When the (100) surface of YRhBi2 (P4/nmm) (11.3 Å film) is calculated with HSE (remark: doubtful), the density of states within about 0.2 eV of the Fermi level is 0.387 states/eV per atom. When a (100) slab of HfPdCuSi2 (I-4m2) (3.8 Å thick) is calculated with HSE12s, the density of states within about 0.2 eV of the Fermi level is 0.325 states/eV per atom.